We ran MS-B86bl on Hf6C3N2O (space group C2/m) (remark: doubtful: it includes the strain energy of another functional's geometry) and found that its E_f is -1.51 eV atom⁻¹. We ran PBEsol on CsNaCd2Sb2 (space group P-3m1) and found that its E_f is -0.36 eV atom⁻¹. We ran MS-PBEl on Ta5Ru (space group P4/mmm) (remark: doubtful: it includes the strain energy of another functional's geometry) and found that its E_f is -0.19 eV atom⁻¹. When ZrNiSi (space group P4/nmm) is calculated with LDA (remark: doubtful: it includes the strain energy of another functional's geometry), the E_f is -0.91 eV atom⁻¹. We ran PET-OMat-S (machine-learned potential) on Ge5Si4C (space group R3m) and found that its E_f is 0.27 eV atom⁻¹. We ran TPSS on Sc4SbS2 (space group Cmcm) (remark: doubtful: it includes the strain energy of another functional's geometry) and found that its E_f is -1.49 eV atom⁻¹. We ran vdW-DF on LaAu4 (space group I4/mmm) and found that its E_f is -0.61 eV atom⁻¹. We ran PET-OMat-S (machine-learned potential) on MgSc4Ag5 (space group P4/mmm) and found that its E_f is -0.28 eV atom⁻¹.